According to DFT-HSE06, the Ca–Ca complex (Ca_Al–Ca_Al) in wurtzite AlN (P63mc, hexagonal) (charge +1, spin 3/2, about C1 symmetry, nucleus: N with 2 Al at 1.85 to 1.86 Å and 2 Ca at 2.22 to 2.28 Å, with the most spin) (remark: the ground state is unsure) has a ¹⁴N principal hyperfine coupling constant (smallest in magnitude) of -6.30 MHz, a ¹⁴N HFC principal value Aii (second largest in magnitude) of -6.69 MHz, a largest-magnitude principal component of the nitrogen-14 hyperfine interaction of 29.5 MHz and a core spin-polarisation contribution to the ¹⁴N Fermi contact term of -12.0 MHz.
At the DFT-HSE06 level, interstitial H next to interstitial H in BN (F-43m) (charge +1, spin 1/2, about C3v symmetry, nucleus: N with 1 H at 0.98 Å and 3 B at 1.54 Å, 3.71 Å from the atom with the most spin) (remark: this charge is never the stable one) shows a ¹⁴N principal hyperfine coupling constant (smallest in magnitude) of 4.32 MHz, a ¹⁴N HFC principal value Aii (second largest in magnitude) of 4.32 MHz, a largest-magnitude principal component of the nitrogen-14 hyperfine interaction of 8.41 MHz and a core spin-polarisation contribution to the ¹⁴N Fermi contact term of -1.18 MHz.